| Formula | Case | Functional | N 2p character of the orbital vacated on vertical ionization [%] | O 2p character of the orbital vacated on vertical ionization [%] | Cl 3p character of the orbital vacated on vertical ionization [%] | r.m.s. radius of the orbital that loses an electron on vertical ionisation [Å] |
|---|---|---|---|---|---|---|
| gaseous LaCl2(NCO) | name: dichloro(isocyanato)lanthanum | ωB97M-V//ωB97X-D3(BJ) | 55 | 33 | 7 | 1.9 |